Computed values

Q: What does GGA-PBE give for LaHf<sub>3</sub>Bi<sub>5</sub> (P-62m, #189)?
A: The average DOS within approximately ±0.2 eV of the Fermi level is 0.531 states/eV per atom.

Task: estimate the GGA-PBE result for GeSi<sub>4</sub> (Imma, #74).
Answer: average electron effective mass 0.25 m0

Task: estimate the GGA-PBE result for TaW<sub>2</sub>MoN<sub>4</sub> (P-3m1, #164) (-0.8% biaxial strain in the (0001) plane).
Answer: average DOS within approximately ±0.2 eV of the Fermi level 0.419 states/eV per atom

Task: estimate the MACE-MPA-0 (machine-learned potential) result for Sn2PbZrO6 (Fm-3m) (remark: without LO-TO splitting).
Answer: highest-frequency Γ mode without LO–TO splitting 781 cm-1